When the CsCl-type TaMo(211) surface is calculated with r2SCAN+rVV10, the work function is 4.1 eV.
We ran DFT-PBEsol on tetragonal Ba1 Cu1 Mg1 Na1 (space group P4/nmm) and found that its net magnetic moment is 0.0 μB/atom.
We ran DFT-r2SCAN on orthorhombic Gd1 Na5 O4 (space group Pmmn) (remark: the magnetic order is undecided) and found that its net magnetic moment is 0.7 μB/atom.
We ran DFT-r2SCAN on orthorhombic magnesium fluoride (space group Pnma) and found that its net magnetic moment is 0.0 μB/atom.